Computed values

Q: What does PBEsol give for WPtNi₂ (I4̄m2) (remark: without LO-TO splitting)?
A: The highest phonon wavenumber at q = 0 (without LO–TO splitting) is 255 cm⁻¹.

Task: estimate the PBEsol result for Ba3SrN4I2 (P1) (remark: without LO-TO splitting).
Answer: highest phonon wavenumber at q = 0 (without LO–TO splitting) 1298 cm⁻¹

Task: estimate the HSE06 result for InHfSb (P4/nmm) (remark: without LO-TO splitting).
Answer: highest phonon wavenumber at q = 0 (without LO–TO splitting) 176 cm⁻¹

Q: What does PBEsol give for GaAl₃Sb₃As (Pmm2) (+1.5% biaxial strain in the (100) plane, other dimensions held) (remark: without LO-TO splitting)?
A: The highest phonon wavenumber at q = 0 (without LO–TO splitting) is 330 cm⁻¹.

Task: estimate the PET-OMat-S (machine-learned potential) result for spinel Ni₂GeO₄ (-2% biaxial strain in the (001) plane) (remark: without LO-TO splitting).
Answer: highest phonon wavenumber at q = 0 (without LO–TO splitting) 731 cm⁻¹

Task: estimate the r²SCAN result for BaIrSiO₆ (P312) (-1% uniaxial strain along [11-20]) (remark: without LO-TO splitting).
Answer: highest phonon wavenumber at q = 0 (without LO–TO splitting) 752 cm⁻¹

Q: What does r²SCAN+D3(BJ) give for Al₄S₄BrClI₂ (P1) (remark: without LO-TO splitting)?
A: The highest phonon wavenumber at q = 0 (without LO–TO splitting) is 551 cm⁻¹.

Q: What does PBEsol give for In2ZrF6 (C2/m) (-1% uniaxial strain along [100]) (remark: without LO-TO splitting)?
A: The highest phonon wavenumber at q = 0 (without LO–TO splitting) is 568 cm⁻¹.